CdZn₅SeTe₅ [P3m1, No. 156], Sb atom occupying a Se lattice site (SbSe), 1 in 4 by LDA (remark: doubtful: the moment doesn't fit the electron count, so bands are partly filled on this k-mesh) -> net spin magnetisation per cell 0.544 μ_B, largest local spin magnetic moment μ_spin 0.237 μ_B